[r2SCAN+rVV10] Al/NiAl(110) (single adatom, bare surface) (remark: this method missed its lab check on metal adatoms): E_ads (vs. isolated atom, negative = bound) = -3.464 eV
[RPBE] single H atom adsorbed on Ni(111) (remark: not checked against measurements): E_ads (vs. isolated atom, negative = bound) = -2.701 eV
[r2SCAN+rVV10] single Mo adatom on one pseudomorphic layer of Re grown on Ru(0001) (remark: this method missed its lab check on metal adatoms; the added element's arrangement is assumed): E_ads (vs. isolated atom, negative = bound) = -5.156 eV
[r2SCAN+rVV10] single Ir adatom on 1.5% biaxially tensile-strained Cu(100) (remark: this method missed its lab check on metal adatoms): E_ads (vs. isolated atom, negative = bound) = -5.089 eV
[HSE06+D3(BJ)//r2SCAN+rVV10] single F atom adsorbed on monolayer WSe2 (remark: not checked against measurements): E_ads (vs. isolated atom, negative = bound) = -1.264 eV
[PBEsol] single Ru adatom on the Mo(110) surface alloy with 25 at.% Pb in the outermost layer (remark: the same calculation in r2SCAN+rVV10 missed its lab check on metal adatoms; the adatom is metastable, as it's lower once it enters or rearranges the surface; the added element's arrangement is assumed): E_ads (vs. isolated atom, negative = bound) = -6.321 eV
[rev-vdW-DF2] Ru/InP(110) (single adatom, bare surface) (remark: the same calculation in r2SCAN+rVV10 missed its lab check on metal adatoms; the adatom is metastable, as it's lower once it enters or rearranges the surface; it lies within the top layers, so is no ordinary adatom): E_ads (vs. isolated atom, negative = bound) = -4.523 eV
[RPBE] single Co atom adsorbed on Ag(111) (remark: the same calculation in r2SCAN+rVV10 missed its lab check on metal adatoms): E_ads (vs. isolated atom, negative = bound) = -1.874 eV
[r2SCAN+rVV10] W/GaN(10-10) (single adatom, bare surface) (remark: this method missed its lab check on metal adatoms; a lower site may have been missed; the adatom is metastable, as it's lower once it enters or rearranges the surface; functionals disagree on its spin): E_ads (vs. isolated atom, negative = bound) = -4.197 eV
[PBEsol] a single Mo adatom on one layer of pseudomorphic Pt on Ir(111) (remark: the same calculation in r2SCAN+rVV10 missed its lab check on metal adatoms; functionals disagree on its spin; the added element's arrangement is assumed): E_ads (vs. isolated atom, negative = bound) = -4.144 eV
[PBEsol] single Cu adatom on one pseudomorphic layer of Mo grown on Ta(110) (remark: the same calculation in r2SCAN+rVV10 missed its lab check on metal adatoms; the added element's arrangement is assumed): E_ads (vs. isolated atom, negative = bound) = -3.596 eV
[RPBE] single Cu adatom on the Co(0001) surface alloy with 25 at.% Ti in the outermost layer (remark: the same calculation in r2SCAN+rVV10 missed its lab check on metal adatoms; the added element's arrangement is assumed): E_ads (vs. isolated atom, negative = bound) = -2.906 eV
[r2SCAN+rVV10] single Mo atom adsorbed on W(100) (remark: this method missed its lab check on metal adatoms; the program warned about an electronic state; the slab's magnetism may be an artefact): E_ads (vs. isolated atom, negative = bound) = -6.028 eV
[rev-vdW-DF2] single gold adatom on the clean (001) face of tetragonal W2N isostructural with β-Mo2N (remark: the same calculation in r2SCAN+rVV10 missed its lab check on metal adatoms; the surface is metastable, as it has a lower form): E_ads (vs. isolated atom, negative = bound) = -3.934 eV
[rev-vdW-DF2] single Cr atom adsorbed on monolayer MoS2 (remark: the same calculation in r2SCAN+rVV10 missed its lab check on metal adatoms): E_ads (vs. isolated atom, negative = bound) = -1.395 eV
[HSE06+D3(BJ)//r2SCAN+rVV10] a single Ru adatom on bare wurtzite ZnO(10-10) (remark: the same calculation in r2SCAN+rVV10 missed its lab check on metal adatoms; the adatom is metastable, as it's lower once it enters or rearranges the surface; functionals disagree on its spin): E_ads (vs. isolated atom, negative = bound) = -1.967 eV
[PBEsol] single Ru adatom on one pseudomorphic layer of Ir grown on Rh(111) (remark: the same calculation in r2SCAN+rVV10 missed its lab check on metal adatoms; functionals disagree on its spin; the added element's arrangement is assumed): E_ads (vs. isolated atom, negative = bound) = -5.696 eV
[RPBE] individual Al ad-atom on Al(111) whose topmost layer has one in four atoms replaced by In (remark: the same calculation in r2SCAN+rVV10 missed its lab check on metal adatoms; the added element's arrangement is assumed): E_ads (vs. isolated atom, negative = bound) = -2.628 eV
[PBEsol] single copper adatom on the germanium (100)-(2×1) surface with one hydrogen atom bonded to every dimer atom (remark: the same calculation in r2SCAN+rVV10 missed its lab check on metal adatoms; a lower site may have been missed; the adatom is metastable, as it's lower once it enters or rearranges the surface): E_ads (vs. isolated atom, negative = bound) = -2.031 eV
[HSE06+D3(BJ)//r2SCAN+rVV10] a single Cu adatom on monolayer 1T-HfS2 (remark: the same calculation in r2SCAN+rVV10 missed its lab check on metal adatoms; the program warned about an electronic state; may depend on the cell and k-mesh): E_ads (vs. isolated atom, negative = bound) = -2.435 eV
[HSE06+D3(BJ)//r2SCAN+rVV10] isolated Rh atom on H–Si(111) with one H bonded to every outermost Si atom (remark: the same calculation in r2SCAN+rVV10 missed its lab check on metal adatoms; it lies within the top layers, so is no ordinary adatom; may depend on the cell and k-mesh): E_ads (vs. isolated atom, negative = bound) = -4.052 eV
[r2SCAN+rVV10] a single Ta adatom on bare TaC(100) (remark: this method missed its lab check on metal adatoms): E_ads (vs. isolated atom, negative = bound) = -5.163 eV